First-principles data

Crystal; Space group; System; Theory; Result
CaCrMoO6; Cm; -; r2SCAN; net moment 0.22 μB/atom
ordered Ta2W0.5Mo0.5; -; (110) surface slab, t ≈ 9 Å, outermost W atoms replaced with Cr; r2SCAN; "density of states within about 0.2 eV of the Fermi level 0.834 states/eV per atom; spin polarisation near the Fermi level -5.17 %"
Ru2CoAl3; P4/nmm; (100) surface, 10.4 Å film; HISS; density of states within about 0.2 eV of the Fermi level 0.331 states/eV per atom
orthorhombic Ti5C4O; No. 71; (001) slab, 22.8 Å thick layer; HSEsol; density of states within about 0.2 eV of the Fermi level 0.195 states/eV per atom
tetragonal ZnPbSe2; No. 123; -; PBEsol; "density of states within about 0.4 eV of the Fermi level 0.230 states/eV per atom; energy of mixing from PbSe and ZnSe in the Fm-3m structure 159.8 meV/atom"
D1a TiCu4; -; -; PBEsol; "elastic constant C33 193.4 GPa; elastic constant C44 97.75 GPa; Poisson's ratio (Hill average) 0.343; longitudinal speed of sound in a polycrystal 5.391 km/s; transverse speed of sound in a polycrystal 2.638 km/s; elastic Debye temperature 383.8 K"
tetragonal AgZnPS4; No. 82; -; WC; bulk modulus 38 GPa
tetragonal AgCuTl2Cl6; No. 139; substitutional Pb impurity at the Tl site, substitution level 1/8; HSE12s; density of states within about 0.4 eV of the Fermi level 0.227 states/eV per atom